| Formula | Space group | System | Functional | Remark | Result | lab value |
|---|---|---|---|---|---|---|
| wolframite-type WMgO4(001) surface | P2/c, no. 13 | 9.9 Å thin film | PBEsol | - | E_surf 1.23 J/m² | - |
| Zn2SiO4 | I-42d, no. 122 | Pb-for-Zn substitution (Pb_Zn), 1 out of 8 | r2SCAN | - | energy of substitution 1.83 eV | - |
| Mg4N2HF | Imma, no. 74 | - | HSE06+BSE | - | ground-state direct-exciton binding energy 0.460 eV | - |
| MnSe | I-4m2, no. 119 | Al-for-Mn substitution (Al_Mn), 1 out of 16 | HSE06 | doubtful: the moment doesn't fit the electron count, so bands are partly filled on this k-mesh | theoretical width of the largest electronic gap close to E_F 2.964 eV; theoretical highest occupied to lowest unoccupied eigenvalue gap 0.000 eV; cell spin magnetic moment 4.75 μB; highest spin moment of any atom 4.446 μB | undoped MnSe (NaCl type, Fm-3m): band gap = 2.5 eV |
| CoLaGeN(100) surface | P4/nmm, no. 129 | 5.7 Å thin film | HSE06 | - | theoretical band gap 0.00 eV | - |
| Pd2ZnSi2 | C2/m | - | r2SCAN | - | atomic volume 16.0 Å³/atom | - |
| RhLiRbF6(11-20) surface | P312, no. 149 | 10.5 Å thin film | PBEsol+DMFT | - | theoretical band gap 0.00 eV | - |
| Nb2CN(100) surface | Imm2, no. 44 | 8.9 Å thin film | PBEsol | - | DOS near E_F (about ±0.2 eV) 0.608 states/eV per atom | - |
| Cd3ZnSe2Te2 | Pm | Cl substituting for Se (next to 3 Cd and 1 Zn), 1 in 8 | PBEsol | - | energy of substitution 0.64 eV | - |
| Rh3NbTi2 | P4/mmm, no. 123 | - | LDA | - | DOS near E_F (about ±0.2 eV) 0.969 states/eV per atom | - |
| Al2Zr3(100) surface | P42/mnm, no. 136 | 11.4 Å thin film | PBEsol | - | work function Φ 3.66 eV | - |
| Ca5SrSe6 | C2/m, no. 12 | - | PET-OMat-S+D3(BJ) (machine-learned potential) | - | bulk elastic modulus 49 GPa | - |
| In2CuS2Se2 | C2, no. 5 | Br-for-Se substitution (Br_Se), 1 out of 10 | PBEsol | - | DOS near E_F (about ±0.4 eV) 0.553 states/eV per atom | - |
| Ca5Bi3 | P63/mcm | neutral Ca-on-Bi antisite, 32-atom cell | r2SCAN | - | average outward breathing displacement of the defect's nearest neighbours 0.088 Å; maximum host-atom displacement 0.661 Å | - |
| Au2Ca2AsSb | P3m1, no. 156 | - | MVS | - | DOS near E_F (about ±0.2 eV) 0.019 states/eV per atom | - |
| W3V2N5 | Cm, no. 8 | neutral O interstitial (O_i), 30 atoms per supercell | PBEsol | - | DOS near E_F (about ±0.4 eV) 0.452 states/eV per atom | - |
| Co2Se3 | - | thin (0001)-oriented layer, ~10 Å thick, outermost Co replaced by Mn | r2SCAN | - | magnetization M 0.40 μ_B/atom | - |
| NiLaSrO4(100) surface | I4mm, no. 107 | 3.8 Å thin film | r2SCAN | - | magnetization M 0.14 μ_B/atom | - |
| 4H-CdBr2 | - | - | vdW-DF-cx | - | theoretical band gap 2.81 eV | CdBr2 (R-3m): band gap = 4.5 eV |
| Ti3MoPt | Cmcm | (010) surface, 7.9 Å film | PBEsol | - | DOS near E_F (about ±0.2 eV) 1.173 states/eV per atom | - |
| InSc3N4 | I4/mmm, no. 139 | Si-for-In substitution (Si_In), 1 out of 4 | PET-OMat-S (machine-learned potential) | - | energy of substitution -0.70 eV | - |
| Zn3HgSe4 | Cm, no. 8 | Al-for-Hg substitution (Al_Hg) (site 2 of 2), x_Al = 25% | HSE06 | - | theoretical width of the largest electronic gap close to E_F 1.570 eV; theoretical highest occupied to lowest unoccupied eigenvalue gap 0.000 eV | - |
| MoOCl3 | P21/c, no. 14 | Ta-for-Mo substitution (Ta_Mo), 1 out of 8 | r2SCAN+rVV10 | - | cell spin magnetic moment 7 μB; highest spin moment of any atom 0.453 μB | - |
| Zn3AuMg4 | R-3m, no. 166 | - | BEEF-vdW | doubtful: it includes the strain energy of another functional's geometry | formation energy from the elements -0.21 eV atom⁻¹ | - |